First-principles data

Task: estimate the r2SCAN result for cubic LiPt2 (Fd-3m, no. 227).
Answer: nearest-neighbour spacing d(Pt–Pt) 2.61 Å and d_NN(Li–Pt) 3.06 Å